Calculated properties

Q: What does ωB97X-D3(BJ) give for gaseous Pt(CO)3(SMe2)⁺ (doublet, cation of: tricarbonyl(dimethyl sulfide)platinum)?
A: The Hirshfeld charge on the Pt atom is 0.25 e, the least positive Hirshfeld charge on one carbonyl ligand is 0.10 e, the most positive Hirshfeld charge on one carbonyl ligand is 0.12 e, the Hirshfeld charge on the dimethyl sulfide ligand is 0.40 e, the Hirshfeld spin population on the Pt atom is 0.45 and the lowest Hirshfeld spin population on one carbonyl ligand is 0.13.

Q: What does ωB97X-D3(BJ) give for gaseous Pt(CO)3(py) (name: tricarbonyl(pyridine)platinum)?
A: The Hirshfeld charge on the Pt atom is 0.11 e, the Hirshfeld charge on each carbonyl ligand is -0.08 e and the Hirshfeld charge on the pyridine ligand is 0.13 e.